First-principles data

Formula & Space group & Method & Volume [Å³/atom] \\
\hline
Ba$_{6}$PS$_{4}$ & Cmcm, #63 & r2SCAN+rVV10 & 34.5 \\
AlCaSn$_{2}$ & I4/mmm, #139 & DFT-r2SCAN & 26.3 \\
Nb2MoO6 & P2/c & r2SCAN+U & 11.9 \\
MnPd$_{9}$V$_{2}$ & P4/mmm, #123 & DFT-r2SCAN & 14.7 \\
Ni$_{3}$Sb$_{4}$Sr$_{2}$ & P$\bar{4}$m2, #115 & DFT-r2SCAN & 23.1 \\
IrZn$_{15}$ & P$\bar{6}$m2, #187 & DFT-r2SCAN & 13.9 \\
Na$_{3}$NpPb$_{2}$S$_{6}$ & C2/m, #12 & DFT-r2SCAN & 24.2 \\
IrKO$_{6}$Sr$_{3}$ & R$\bar{3}$c, #167 & DFT-r2SCAN & 14.8 \\